DFT results

corundum (alumina), Cr_{Al}, lowest-energy configuration for each charge state by DD-r2SCAN (remark: not checked against measurements) => charge-state transition level (+/0) referenced to the VBM 2.01 eV, pressure derivative of the (+1/0) level position above the valence-band maximum 9 meV/GPa, d[E_C − ε(+1/0)]/dP 41 meV/GPa
AsGaIn≡As• centre near the interface of Al2O3 on As-terminated In0.5Ga0.5As(001), 1.3 Å into the In0.5Ga0.5As from interface 1, the upper As-terminated (001) face of In0.5Ga0.5As against Al2O3, total charge 0, reaction: As-H → bare As + H in a nearby bond by RPBE (remark: one path at one site in one model; the bonds that change differ from those named; not checked against measurements) => reaction energy, ΔE 0.34 eV
Li single atom on defective free-standing 1H-WSe2 monolayer with one missing W atom by HSE06+rVV10 on r2SCAN+rVV10 geometries (remark: not checked against measurements; a trap on the path costs more to leave; from below, a trap on the path costs more to leave; leaving the opening costs more; this method shows no barrier at that structure) => E_a for penetration of the sheet from above, from the landing site -0.03 eV, through-layer migration barrier for an atom landing on the lower face, relative to its landing site -0.03 eV
freestanding GaN thin film with (11-20) orientation and 10 cation layers derived from the wurtzite structure (P63mc), -2% in-plane biaxial strain, unpassivated by r2SCAN+rVV10 (remark: this method missed its lab check) => surface relaxation of the metal-layer spacing d_1,2 compared with the bulk crystal (first layer outermost, mean of both surfaces) -14.1 %, surface relaxation of the metal-layer spacing d_2,3 compared with the bulk crystal (first layer outermost, mean of both surfaces) 3.7 %, surface relaxation of the metal-layer spacing d_3,4 compared with the bulk crystal (first layer outermost, mean of both surfaces) -1.2 %, surface relaxation of the metal-layer spacing d_4,5 compared with the bulk crystal (first layer outermost, mean of both surfaces) 0.4 %, surface relaxation of the metal-layer spacing d_5,6 compared with the bulk crystal (first layer outermost, mean of both surfaces) -0.4 %
MgSr [Pm-3m], geometry optimized at the r²SCAN level by LAK => ballistic conductance per unit area across the (001) plane 0.481 ×10¹⁵ S/m², ballistic conductance per unit area across the (110) plane 0.552 ×10¹⁵ S/m², ballistic conductance per unit area across the (111) plane 0.585 ×10¹⁵ S/m²
gaseous ReCl4⁺, triplet, cation of: rhenium tetrachloride by ωB97X-D3(BJ) => Hirshfeld charge on Re 0.60 e, charge on each chlorine atom by Hirshfeld partitioning 0.10 e, Hirshfeld spin population on the Re atom 1.32, Hirshfeld spin population per Cl atom 0.17
otherwise hydrogen-terminated silicon (001)-(2×1) with one tin atom in the nearest equivalent top site not bonded to the reaction site, reaction Cl* + H* → HCl(g) (recombinative desorption) at neighbouring atoms of two dimers in one row (Si-Cl and Si-H), 2.36 nm² surface cell by ωB97M-V//r2SCAN+rVV10 (remark: not checked against measurements) => ΔE_rxn (separated products) 3.54 eV
monoclinic hafnium oxide [P21/c], Ir_{Hf}, total spin moment of 0 μB in the -1 charge state and 1 μB in the -2 charge state by HSE06 (remark: one charge is never the lowest (negative U)) => ΔQ (-1/-2) 15.14 amu^½ Å, maximum ionic displacement between the -1 and -2 charge states 1.01 angstrom
ZrO⁺ + I + 2e⁻ channel in electron ionization of gaseous ZrOI by B2GP-PLYP-D3(BJ)//ωB97X-D3(BJ) (remark: not checked against measurements) => 0 K thermochemical limit for the reaction 10.27 eV
gaseous PbH2, name: lead dihydride by ωB97M-V without VV10//ωB97X-D3(BJ) => dipole moment 1.44 D
pristine (010) facet of Pnma NiSi (smallest lattice constant b), Ga atom (bonded to 3 C, and to 2 Ni of the surface) of intact adsorbed GaEt3, θ = 0.89 nm⁻² by r2SCAN+rVV10 (remark: the thin slab distorts; the surface is metastable, as it has a lower form; partly dissociated, with a bond stretched by over 18%; at best metastable, as a reacted form is lower) => minimum Ga–C bond length 1.99 angstrom, largest bond length d(Ga–C) 2.34 angstrom, minimum Ga–Ni bond distance to the substrate 2.45 angstrom, longest Ga–Ni bond length to the surface 2.56 angstrom, z − z(top heavy atom of the adsorbate-free surface) 2.2 angstrom
interstitial H near the interface of fully strained Si0.5Ge0.5 on Si(001), 7.4 Å from interface 1 toward the Si0.5Ge0.5 bulk, bonded to 1 Ge and 1 Si when q = +1, to 1 Si when q = -1 by TASK (remark: one site in one model; the same calculation in HSE06 missed its lab check) => +1/-1 CTL relative to the Si0.5Ge0.5 VBM 0.12 eV
Cl-passivated Si(110), neutral C atom on Si's site, 1.25 nm² surface cell by ωB97M-V//r2SCAN+rVV10 (remark: r2SCAN+rVV10 missed its lab check; includes the strain of a crowded layer) => segregation energy, 6th atomic layer → first (top) atomic layer (negative = favourable) -0.11 eV, E_seg(6→2), negative = favourable -0.80 eV, 6th-to-3rd-layer segregation energy, negative when segregation is favoured -0.23 eV, E_seg, 6th → 4th layer (negative if favorable) -0.09 eV
decomposition of surface-bound CH3NCH2 to surface-bound CH3NCH and hydrogen adatom on Mo(110) by harmonic transition-state theory on RPBE//rev-vdW-DF2 => lg(k_fwd/s⁻¹) at 200 °C 10.4, lg(k_fwd/s⁻¹) at 300 °C 10.9, lg(k_fwd/s⁻¹) at 400 °C 11.3, log10 of the backward rate constant in site⁻¹ s⁻¹ at 300 °C and unit coverages 4.7, log10 γ at 300 °C, γ = reaction probability per gas-surface collision 0.0
the gas-phase dissociative ionization e⁻ + In(hmds) → In⁺ + hmds + 2 e⁻, hmds: bis(trimethylsilyl)amido by r2SCAN-D4//ωB97X-D3(BJ) (remark: not checked against measurements) => 0 K thermochemical limit for the reaction 9.27 eV
gas-phase reaction FeCl → Fe + Cl by ωB97M(2)//PBE0-D3(BJ) (remark: a ground state's spin is unsure) => bond-breaking enthalpy at 298 K 342.6 kJ mol⁻¹
the gas-phase dissociation CoCp(CO)(N2) → Co(CO)(N2) + Cp by B2GP-PLYP-D3(BJ)//ωB97X-D3(BJ) (remark: not checked against measurements; a ground state's spin is unsure; spin-contaminated) => BDE(0 K) 3.21 eV
the gas-phase dissociative ionization e⁻ + SnH3(OH) → SnH3 + OH⁺ + 2 e⁻ by CCSD(T)//ωB97X-D3(BJ) (remark: not checked against measurements) => 0 K thermochemical limit for the reaction 16.82 eV
a-In–Ga–Zn–O with cation ratio In:Ga:Zn = 3:1:1, O atom (neighbours Ga at 1.89 Å (which has 5 O), In at 2.03 Å (4 O), In at 2.17 Å (5 O); 2.61 Å from the defect) at an O vacancy (charge +2; the missing O was bonded to 4 In; nearest metals In at 2.4 Å, Ga at 2.4 Å, In at 2.6 Å, In at 2.7 Å and In at 2.7 Å) by r²SCAN (remark: not checked against measurements; a learned potential made the glass; the structure isn't a minimum in HSE06; without the cell's charged background, about 0.2 eV higher per unit of positive charge; with the core hole its sign may differ) => initial-state O 1s core-level shift (CLS) from the mean O binding energy in the defect-free film 0.81 eV, initial-state O 1s core-level binding energy shift relative to the same atom in the defect-free structure 0.84 eV
CHC-covered Ir(211), surface cell area 1.09 nm² by optB88-vdW//rev-vdW-DF2 => integral formation energy per adsorbate at 0.9 nm⁻², CH4(g)/H2(g) references 1.64 eV, integral formation energy per adsorbate at 2.7 nm⁻², CH4(g)/H2(g) references 1.66 eV, integral formation energy per adsorbate at 3.7 nm⁻², CH4(g)/H2(g) references 1.88 eV, integral formation energy per adsorbate at 5.5 nm⁻², CH4(g)/H2(g) references 2.17 eV, integral formation energy per adsorbate at 6.4 nm⁻², CH4(g)/H2(g) references 2.37 eV, integral formation energy per adsorbate at 7.3 nm⁻², CH4(g)/H2(g) references 2.54 eV
C in place of one Co atom 4.0 Å below the ferromagnetic Co(0001) surface, C relaxes off the site by r2SCAN+rVV10 on rescaled rev-vdW-DF2 geometries (remark: the same calculation in rev-vdW-DF2 missed its lab check on pure metals) => substitution energy E_sub with μ_C = E(CH4) − 2 E(H2) in the gas phase and μ_Co from FM bulk Co 4.07 eV
NH2-functionalized (101) face of α-cristobalite SiO2 (4.9 groups/nm²), band of the skeletal bend at N bonded to two C and Hf (mixed with the skeletal bend at Hf bonded to five N; the lower in wavenumber of 2 such; one mode per cell) at the reacting site after the step N-H* + Hf(NEtMe)4 → N-Hf(NEtMe)3* + HNEtMe, cell area 1.6 nm² by rev-vdW-DF2 (remark: not checked against measurements; one of several forms of this termination; the product may have lower forms; less sure, as it couples to atoms that were held) => IR intensity per cell from the dynamic dipole normal to the surface 8.2 km/mol
reaction [Ru(H2O)6]³⁺ + F⁻ ⇌ [RuF(H2O)5]²⁺ + H2O in aqueous solution by PBE0-D3(BJ)/SMD//B3LYP-D4 with 12 explicit outer waters (remark: the same calculation in ωB97M-V/SMD missed its lab check; the method's mean absolute error on like measurements is 2.2 log units) => lg K for complex formation at 25 °C 1.9
gaseous ZnPh2, name: diphenylzinc by ωB97M-V//ωB97X-D3(BJ) (remark: the ion is at best metastable) => weight of Zn-centered 4s orbitals in the relaxed anion's excess-electron orbital 40 %, weight of C-centered 2p orbitals in the relaxed anion's excess-electron orbital 15 %, weight of C-centered 2s orbitals in the relaxed anion's excess-electron orbital 9 %, fraction of the excess-electron orbital not spanned by the occupied free-atom shells at the anion equilibrium geometry 35 %, r_rms of the extra electron's orbital in the relaxed anion 2.3 angstrom